r²SCAN predicts that the full-Heusler Ni2MnSn(100) surface (a half layer of Ni termination above MnSn) has a specific surface energy of 1.84 J/m².

r²SCAN gives the (100) surface of Y2P4O13 (C2221) (ending in half a plane of O over 2 O (out of PO2), half a plane of Y2P2O4, P (out of PO2), half a plane of O and O) a specific surface energy of 0.70 J/m².

r²SCAN predicts that the Rb2WO4(001) surface (C2/m, No. 12) (O termination above O and Rb) has a specific surface energy of 0.21 J/m².

r²SCAN predicts that the monoclinic AlNbO4(010) surface (C2/m, No. 12) (AlNbO4 termination above AlNbO4) has a specific surface energy of 1.12 J/m².

r²SCAN gives the (10-2) surface of Sr3W2O9 (C2/c) (ending in O over O and O) a specific surface energy of 0.59 J/m².

r2SCAN+rVV10 predicts that the Tl2Pb(SeO4)2(11-20) surface (R-3m, No. 166) (2 O termination above Tl2PbSe2O4) has a specific surface energy of 0.42 J/m².

r²SCAN predicts that the Tb3Tl5(111) surface (Cmcm, No. 63) (Tl termination above Tl and Tb) has a specific surface energy of 0.78 J/m².

r²SCAN predicts that the Sc3S2(0001) surface (R-3m, No. 166) (Sc termination above S, Sc and S) has a specific surface energy of 1.43 J/m².

r²SCAN predicts that the VSe(10-12) surface (P63/mmc, No. 194) (Se termination above 2 V) has a specific surface energy of 1.00 J/m².

r2SCAN+rVV10 gives the Rb4Fe2S5(001) surface (P-1, No. 2) (S termination above Rb) a specific surface energy of 0.37 J/m².

r2SCAN+rVV10 predicts that the (010) surface of β-ReCl4 (P2/c) (ending in Cl over Cl) has a specific surface energy of 0.14 J/m².

r²SCAN predicts that the Rh3PdIn4(0001) surface (R-3m, No. 166) (a half layer of Pd termination above In) has a specific surface energy of 1.12 J/m².